orthorhombic ZnIn2GaSn2 (Ibam) was studied in r2SCAN meta-GGA, where its width of hyperbolic range equals 0.00 eV and its mean interband ε2 from 800 to 2500 nm equals 56.